Simulation summary

We ran r²SCAN+rVV10 on CuTe3 in R-3m and found that its imaginary part of the interband dielectric function at 0.5 eV is 112, its imaginary part of the interband dielectric function at 0.75 eV is 111, its imaginary part of the interband dielectric function at 1 eV is 85, its imaginary part of the interband dielectric function at 1.25 eV is 45, its imaginary part of the interband dielectric function at 1.5 eV is 35 and its imaginary part of the interband dielectric function at 2 eV is 12.
When Ba2F6Pd in Cmce is calculated with r2SCAN, the number of 5p electrons per barium atom in filled states is 5.9, the centre of gravity of the occupied Ba 5p states with respect to the top of the valence band is -10.62 eV, the number of 4d electrons per palladium atom in filled states is 8.4, the centre of gravity of the occupied Pd 4d states with respect to the top of the valence band is -1.13 eV, the number of 2p electrons per fluorine atom in filled states is 5.7 and the centre of gravity of the occupied F 2p states with respect to the top of the valence band is -3.61 eV.